Calculated properties

[optB88-vdW] AgCu2SbTe4 [I-42m], Bi substituting for Te, 1 in 20 (remark: doubtful: it includes the strain energy of another functional's geometry): substitution energy = 0.69 eV
[rev-vdW-DF2] In3Se2S [C2/m], phosphorus at the sulfur position, 1 in 6: calculated E_gap (HOMO-LUMO) = 0.000 eV